Calculated properties

Task: estimate the LAK on r2SCAN geometries result for an O atom (bonded to 1 In, 2 Ga and 1 Zn at 1.88 to 2.41 Å) in amorphous InGaZnO4 (cooled at 3 K/ps) (defect-free, quenched sample 8) (remark: such values missed their lab check; a learned potential made the glass).
Answer: ¹⁷O C_Q 3.91 MHz

Task: estimate the r2SCAN+rVV10//rev-vdW-DF2 result for CCHCHC/γ-TiAl(110) (Al-terminated) (remark: the same calculation in rev-vdW-DF2 missed its lab check; the slab's lower magnetic state isn't used).
Answer: reaction energy of formation from gaseous CH4 and gaseous H2 4.58 eV